{"formula": "BaNiSn₃", "sg": "No. 107", "case": "+2% isotropic strain within the (001) plane", "xc": "PET-OMAD-S (machine-learned potential)", "E(ε) − E(0) [meV/atom]": 6.075, "half-trace of the in-plane stress tensor (compression negative) [GPa]": 1.863}
{"formula": "Ta6GeSi2", "sg": "P-62m", "xc": "hybrid DFT (HSE06)", "atomic volume [Å3/atom]": 16.5}
{"formula": "AgBr₃ClCsCuTl", "sg": "No. 1", "xc": "DFT-PBEsol", "polycrystalline longitudinal sound velocity [km/s]": 1.673, "transverse sound velocity vt of the polycrystalline aggregate [km/s]": 0.824, "elastic Debye temperature θD [K]": 85.61}
{"formula": "SrZrN2", "sg": "R-3m", "xc": "PET-OMAD-S (machine-learned potential)", "atomic volume [Å3/atom]": 14.2}
{"formula": "C₇Si₆Sn", "sg": "No. 160", "xc": "DFT-PBEsol", "calculated minimum direct band gap [eV]": 2.358}
{"formula": "ZrBr4", "sg": "P2/c", "xc": "HSE06+D3", "calculated VBM–CBM gap [eV]": 4.03}
{"formula": "La2YAlN", "sg": "P4/mmm", "xc": "PET-OMAD-S (machine-learned potential)", "bulk modulus B0 [GPa]": 70}
{"formula": "As₂Ni₂Sr", "sg": "No. 139", "xc": "DFT-PBEsol", "formation energy from the elements [eV per atom]": -0.70}